Simulation summary

Compound & Space group & Case & Functional & Remark & Result \\
\hline
Fe$_{2}$Ge$_{3}$ & P$\bar{4}$c2, No. 116 & neutral interstitial C (C$_{\mathrm{i}}$), calculated in a cell of 40 atoms & DFT-r2SCAN & doubtful & calculated gap between filled and empty levels 0.000 eV \\
ordered MoS$_{0.5}$SeTe$_{0.5}$ & R3m, No. 160 & neutral Mo on the Te site (Mo$_{\mathrm{Te}}$), calculated in a cell of 24 atoms & HISS & doubtful & calculated gap between filled and empty levels 0.000 eV; net spin moment of the cell 2 μB; largest spin moment on one atom 2.330 μB \\
Na$_{2}$YScSe$_{4}$ & P2/m, No. 10 & neutral Y vacancy (V$_{\mathrm{Y}}$), calculated in a cell of 32 atoms & DD-RSH-CAM & - & calculated gap between filled and empty levels 0.000 eV; net spin moment of the cell 3 μB; largest spin moment on one atom 0.491 μB \\
Hg$_{2}$ZnSe$_{3}$ & P3m1, No. 156 & - & AM05 & - & calculated gap between filled and empty levels 0.000 eV \\
Ta2VO6 & P42/mnm & Re substituting for Ta, 1 in 8 & DFT-r2SCAN & not the ground state & calculated gap between filled and empty levels 0.000 eV \\
Cd$_{3}$SeTe$_{2}$ & Cm, No. 8 & Bi-on-Te substitution (Bi$_{\mathrm{Te}}$) (site 3 of 4), substituted fraction x = 1/12 & DFT-PBEsol & - & calculated gap between filled and empty levels 0.000 eV \\
ordered In$_{0.875}$Ga$_{0.125}$As$_{0.875}$Sb$_{0.125}$ & Cm, No. 8 & - & AM05 & - & calculated gap between filled and empty levels 0.019 eV \\
Sr$_{3}$Cu$_{2}$Zn$_{2}$Sb$_{4}$ & P$\bar{3}$m1, No. 164 & Mg-on-Cu substitution (Mg$_{\mathrm{Cu}}$), substituted fraction x = 1/8 & DFT-r2SCAN & - & calculated gap between filled and empty levels 0.000 eV \\